DFT results

We ran r²SCAN on Cd2Al3O6 (I-43m) and found that its calculated Kane parameter Ep for the transition across the lowest direct bandgap is 1.63 eV.

When NaMgAl(CN2)F4 (Pnma) (gap: HSE06, wavelength: 546, thickness: 500) is calculated with r²SCAN, the calculated Kane parameter Ep for the transition across the lowest direct bandgap is 0.00 eV.